According to transition-state theory with Eckart tunneling on ωB97M-V//ωB97X-D3(BJ), the vapor-phase ligand metathesis of IrF6 with Zn(C2H5)2 giving Ir(C2H5)F5 and Zn(C2H5)F (remark: not checked against measurements; in ωB97M-V at 300 °C it's limited by collisions, so only an upper bound; one step's saddle wasn't found in DFT; overstated, as the saddle lies below the reactants; the pair may be trapped as a complex; strong spin-orbit coupling is left out) has a log10(k_∞/cm³ molecule⁻¹ s⁻¹) at 100 °C of -9.6, a log10(k_∞/cm³ molecule⁻¹ s⁻¹) at 200 °C of -9.6, a log10(k_∞/cm³ molecule⁻¹ s⁻¹) at 300 °C of -9.5 and a log10(k_∞/cm³ molecule⁻¹ s⁻¹) at 400 °C of -9.5. At the r2SCAN with HSE06 band edges level, a substitutional arsenic impurity at the boron site (AsB) in c-boron phosphide (with the pure elements as reservoirs) (remark: not converged with the cell's size; not checked against measurements) shows a ΔH_f (E_F = E_VBM + E_g/2) of 4.40 eV and a thermodynamically stable charge state at E_F = E_VBM + E_g/2 of 1 e. At the one-shot HSE06 on r2SCAN+rVV10 orbitals and geometries level, a free-standing HfO2 slab (parent phase: polar orthorhombic Pca21, orientation: (001), cation layers: 6) (polar axis c, 1×2 cell, with 2 × (OH⁻ added on the positive face and H⁺ added on the negative face), doped with 1 Be for Hf and 1 O vacancy per 52 Å² cell, dopants in the outermost cation layer at the polarization's negative face) (remark: not checked against measurements; includes a lasting rearrangement of the host; sensitive to the arrangement of H; the k-mesh can miss a band edge) shows a surface ionization energy at the positive end of the polarization of 7.59 eV, an ionisation energy at the polarisation's negative face of 6.87 eV, a χ (P⁺ surface) of 2.09 eV, an electron affinity (negative polarization face) of 1.37 eV and a theoretical bandgap (counting any surface states) of 5.5 eV. At the RPA+rSE@PBEsol//r2SCAN+rVV10 level, pyridine adsorbed on α-cristobalite SiO2(101) with 4.9 Si-CH3 per nm² (coverage 0.61 per nm², intact) (remark: not checked against measurements) shows an adsorption energy, defined as E(adsorbate/surface) − E(surface) − E(free adsorbate) of -0.33 eV. At the transition-state theory on rev-vdW-DF2//r2SCAN+rVV10 level, the reaction Ru(acac)2(CO)2 → Ru(acac)2(CO)* + CO* (Ru(acac)2(CO)2 = bis(acetylacetonato)dicarbonylruthenium) at a full inhibitor layer of aniline (bound by aniline → C6H6N* + ½ H2; 1.9 per nm²) on clean Ru(0001) (1.57 nm² cell, gas at 10 Pa) (remark: not checked against measurements; the product can fall back, so it assumes a further step that takes 1 s; with estimated vibrations) shows a log₁₀ of the net reaction rate per surface site (s⁻¹) at 150 °C, side reactions ignored of 1.0, a log₁₀ of the net reaction rate per surface site (s⁻¹) at 250 °C, side reactions ignored of 1.0 and a log₁₀ of the net reaction rate per surface site (s⁻¹) at 350 °C, side reactions ignored of 0.8. According to r2SCAN+rVV10, methoxo(methyl)bis(methylcyclopentadienyl)hafnium adsorbed on a full inhibitor layer of trimethoxy(propyl)silane (bound by Si(nPr)(OMe)3 + H* → SiC5H13O2* + CH4O; 2.5 per nm²) on amorphous HfO2 with 6.7×10¹⁴ OH/cm² (1.19 nm² cell) (remark: one patch of a glass that a learned potential made) has a shortest intermolecular H···H contact (molecule to inhibitor) of 2.08 angstrom, a precursor Hf height above the top non-hydrogen atom of the undisturbed layer of 1.8 angstrom and a net Bader charge on the adsorbed molecule of 0.01 e. At the PBEsol ΔSCF on r2SCAN+rVV10 geometries level, a surface W atom (bonded to 10 W, and to 2 C of the adsorbate; 0.1 Å above the adsorbate-free surface's top heavy atom; one of 2 alike) beside intact adsorbed aniline on bare W(110) (coverage 0.88 per nm²) (remark: its lab check passed, but had no case like this) shows a W 4f7/2 core-level binding energy (CLBE, Fermi-level reference, aligned to one measured peak) of 31.28 eV and a W 4f7/2 binding energy shift relative to the substrate peak of -0.12 eV. At the r2SCAN with HSE06 band edges level, fluorine at an interstitial site (F_i) in silicon carbodiimide nitride (Si2CN4) in Aea2 (with chemical potentials relative to the elements of -3.57 eV for F) (remark: a lower state may be missing; the guest may have taken a host atom's site; the host itself is unstable; the chemical potentials are unsure; not checked against measurements) shows an energy of formation for net charge 0 with the electron chemical potential at the VBM of 2.63 eV.